DFT results

Ni3Sn-type lanthanum trialuminide(0001) surface, 9.2 Å thick by r2SCAN+D3(BJ) (remark: doubtful: it includes the strain energy of another functional's geometry) -> surface energy 1.40 J/m2
Mg3Sn (space group P63/mmc), (0001) surface, 5.1 Å film by MACE-MPA-0 (machine-learned potential) -> surface energy 0.49 J/m2
GaAl4P5 (space group I-4), (100) surface, 13.1 Å film by GGA-PBEsol (remark: doubtful: it includes the strain energy of another functional's geometry) -> surface energy 1.61 J/m2
beta1-NiZn(110) surface, 7.7 Å thick by GGA-PBE -> surface energy 1.62 J/m2
monoclinic zirconium dioxide(010) surface (space group No. 14), 5.2 Å thick by rigid-ion Morse (force field) -> surface energy 3.77 J/m2; vs observed: ZrO2 (monoclinic, P21/c): mean surface energy 1.9 J/m² (surface enthalpy, derived from calorimetric data)
tetragonal PtAl(110) surface (space group No. 123), 6.8 Å thick by SevenNet-l3i5 (machine-learned potential) -> surface energy 1.13 J/m2
monoclinic silicon carbide (SiC) (space group No. 12), (100) surface plane, 10.0 Å thick by r²SCAN -> surface energy 1.33 J/m2; vs observed: SiC (phase not stated): mean surface energy 2.8 J/m² (ceramic)
epsilon-tantalum mononitride(101̄0) surface (space group No. 189), 7.5 Å thick by GGA-PBE (remark: doubtful: it includes the strain energy of another functional's geometry) -> surface energy 2.78 J/m2
rock-salt YN (space group Fm-3m), (110) surface, 10.3 Å film by PET-MAD-S 1.6 (machine-learned potential) -> surface energy 2.33 J/m2
orthorhombic TiRuO₄(010) surface (space group No. 65), 13.2 Å thick by r2SCAN+rVV10 (remark: doubtful: it includes the strain energy of another functional's geometry) -> surface energy 0.91 J/m2
tetragonal Sr₂ZrTiO₆(100) surface (space group No. 87), 5.6 Å thick by GGA-PBE (remark: doubtful: it includes the strain energy of another functional's geometry) -> surface energy 1.01 J/m2
monoclinic CuIn₂(010) surface (space group No. 12), 3.5 Å thick by LDA (remark: doubtful: it includes the strain energy of another functional's geometry) -> surface energy 0.73 J/m2
tetragonal ordered Cs₀.₅K₀.₅F(110) surface (space group No. 123), 8.8 Å thick by PET-MAD-S 1.6 (machine-learned potential) -> surface energy 0.11 J/m2
wurtzite beryllia(101̄0) surface, 18.7 Å thick by Tersoff (force field) -> surface energy 0.75 J/m2
tetragonal Li₂PdH₄(101) surface (space group No. 139), 14.7 Å thick by LDA -> surface energy 0.33 J/m2
Ga2NP (space group R3m), (11-20) surface, 5.3 Å film by LDA (remark: doubtful: it includes the strain energy of another functional's geometry) -> surface energy 0.93 J/m2